Calculated properties

a free-standing (100) film of 8 cation layers cut from tetragonal (P42/nmc) Hf0.5Zr0.5O2, indexed on a 3.6 × 3.6 × 5.2 Å cell, Hf and Zr in alternate planes, with 1 HF taken up on each face per 37 Å² cell / r2SCAN+rVV10 (remark: not checked against measurements; it may have no barrier to the lower form; only metastable) / CN_eff (cation layer 1 from the surface, two-face average): 5.8 / CN_eff (cation layer 2 from the surface, two-face average): 7.0 / CN_eff (cation layer 3 from the surface, two-face average): 6.5 / CN_eff (cation layer 4 from the surface, two-face average): 6.7
clean (110) facet of RuAl, ordered monolayer of the phosphonic acid C6H6F9O3P (R-PO(OH)2 → RPO3H* + ½ H2, R = 1H,1H,2H,2H-perfluorohexyl), 2.28 molecules per nm², 2 per cell / rev-vdW-DF2 (remark: this kind of calculation missed its lab check; r2SCAN+rVV10's magnetism here may be an artefact; such changes were mostly too negative) / work function shift relative to the uncoated surface: -0.18 eV
the reaction Si2H6* + Cl* → SiH3SiH2* + HCl* on Si-terminated Mo3Si(110) precovered with 8.9 Cl per nm², 1.35 nm² cell / harmonic transition-state theory on r2SCAN+rVV10//rev-vdW-DF2 (remark: the same calculation in rev-vdW-DF2 missed its lab check on clean surfaces' barriers; the layer rearranges into a higher form than its reference, and a lower one may exist; the barrier may be too high, as the path starts above the reactants' lowest state; the surface itself rearranges) / log10 of the reverse reaction rate per site in s⁻¹ at unit coverages and 300 °C: -0.4
bixbyite In2O3 in Ia-3, Al on In's site next to Mg on In's site, charge 0, spin 1/2, on the In site with 6 O at a mean 2.18 Å and the In site with 6 O at a mean 2.19 Å, about C1 symmetry, nucleus: Mg with 5 O at 2.01 to 2.28 Å, part of the defect, 2.6 Å from the atom with the most spin / DFT-HSE06 (remark: a lower, rearranged state exists; the isotropic part lacks core polarization) / smallest-magnitude principal value of the ²⁵Mg hyperfine tensor: 3.37 MHz / principal value of A(²⁵Mg) with the second-largest magnitude: 3.88 MHz / ²⁵Mg HFC principal component A_ii (largest in magnitude): 3.88 MHz
interstitially dissolved N in the subsurface region of Ti5Si3(0001) terminated by Si and Ti, the most weakly bound atom of an adsorbed layer of 4.2 N atoms/nm² (2 per cell), with the others left on the surface, most stable site up to 2.15 Å deep / rev-vdW-DF2 / maximum host-atom displacement induced by all N atoms in the cell: 0.22 Å / substrate distortion energy E_dist per cell from all nitrogen atoms combined: 0.42 eV
amorphous In-Ga-Zn oxide (In:Ga:Zn = 1:4:1), Zn atom (bonded to 4 O; to 5 O without the defect; 3.74 Å from the defect) at an O vacancy (charge +2; the missing O was bonded to 2 Ga and 1 Zn; nearest metals Ga at 2.0 Å, Ga at 2.3 Å, Ga at 2.6 Å, Zn at 2.7 Å and In at 3.4 Å) / DFT-r2SCAN (remark: such values missed their lab check; a learned potential made the glass; includes a lasting rearrangement of the glass) / ⁶⁷Zn quadrupolar coupling constant C_Q: 20.2 MHz / EFG tensor asymmetry: 0.75
a-GaZnO (Ga:Zn = 5:1), Ga atom (neighbours O at 1.78, 1.86, 1.89 and 1.95 Å; nearest metal Zn at 3.11 Å; 4.55 Å from the defect) at an O vacancy (charge +1; the missing O was bonded to 3 Ga; nearest metals Ga at 1.5 Å, Ga at 1.7 Å, Ga at 3.0 Å, Ga at 3.2 Å and Ga at 3.6 Å) / HSE06 on r2SCAN geometries (remark: not checked against measurements; a learned potential made the glass; this method's Ga and In couplings were 30 to 70% too small in two measured radicals; the isotropic part lacks core polarization; this form is never the stable one in HSE06) / ⁶⁹Ga isotropic hyperfine coupling constant: 23.6 MHz / principal hyperfine parameter A_ii(⁶⁹Ga), smallest by absolute value: 21.7 MHz / intermediate-magnitude principal value of the ⁶⁹Ga hyperfine tensor: 21.8 MHz / principal value of A(⁶⁹Ga) with the largest magnitude: 27.3 MHz
gaseous Ho2C30H54O12 in the saturated vapor over solid Ho(O2CtBu)3, chain structure, space group P63/m, an ordered model of a disordered crystal / r2SCAN+rVV10//rev-vdW-DF2 (remark: the same calculation in rev-vdW-DF2 missed its lab check on differences between like compounds; melting and decomposition are ignored; the volume may be wrong, to judge by measurements; a very soft mode may overstate the entropy and pressure) / mole fraction x at the 1 Torr vapor-pressure temperature: 0.059